Mn5Co3(110) in P4/mmm, slab: large by RPBE -> O adsorption energy (RPBE) -0.892 eV
K2PdAs2 in Cmcm, (110) surface by RPBE (remark: relaxed again to a volume 14% larger than its try's) -> O adsorption energy (RPBE) 0.60 eV, RPBE E_ad(CO) -0.16 eV, RPBE ΔΔE_ads (O − CO) 0.76 eV
Sc4Sb3Se(010) in Cmmm, slab: large by RPBE -> O adsorption energy (RPBE) -0.89 eV
CsMo3S3(10-10) in P63/m by RPBE (remark: relaxed again to a volume 10% larger than its try's) -> O adsorption energy (RPBE) 1.80 eV, C adsorption energy (RPBE) 3.58 eV, difference in energy of adsorption (C minus O) at the GGA-RPBE level 1.777 eV